DFT results

r2SCAN+D3(BJ) gives HfV2SnS8 [Pm] a ΔE_f of -1.11 eV atom⁻¹.
DFT (PBEsol) gives triclinic scandium aluminum tantalum oxide ScAlTa2O8 [P1, #1] a ΔE_f of -3.12 eV atom⁻¹.
rMS-RPBEl gives tetragonal intermetallic AgIn5 [P4/mmm, #123] (remark: doubtful: it includes the strain energy of another functional's geometry) a ΔE_f of 0.00 eV atom⁻¹.
hybrid DFT (HSE06) predicts that orthorhombic Pb3CdSeTe3 [Amm2, #38] has a ΔE_f of -0.48 eV atom⁻¹.
SOGGA gives monoclinic molybdenum carbide Mo6C5 [C2/m, #12] (remark: doubtful: it includes the strain energy of another functional's geometry) a ΔE_f of -0.03 eV atom⁻¹.
DFT (PBEsol) predicts that rhombohedral intermetallic TiMo4 [R-3m, #166] has a ΔE_f of -0.15 eV atom⁻¹.
rev-vdW-DF2 gives orthorhombic ScFe2GeC [Cmcm, #63] (remark: doubtful: it includes the strain energy of another functional's geometry) a ΔE_f of -0.41 eV atom⁻¹.
SevenNet-0 (machine-learned potential) gives orthorhombic Sc4P2SbAsO16 [Immm, #71] a ΔE_f of -2.35 eV atom⁻¹.
rVV10 predicts that Hf4Zn2In5 [P2/m] (remark: doubtful: it includes the strain energy of another functional's geometry) has a ΔE_f of -0.11 eV atom⁻¹.
vdW-DF3-opt1 gives CaRu4Ge6 [I-42m] (remark: doubtful: it includes the strain energy of another functional's geometry) a ΔE_f of -0.33 eV atom⁻¹.
DFT (r2SCAN) predicts that monoclinic intermetallic RePtFe2 [C2/m, #12] (remark: not the ground state; doubtful: it includes the strain energy of another functional's geometry) has a ΔE_f of 0.15 eV atom⁻¹.
RPA@r2SCAN gives monoclinic cobalt nickel platinum boride Co2NiPtB4 [Cm, #8] a ΔE_f of -0.09 eV atom⁻¹.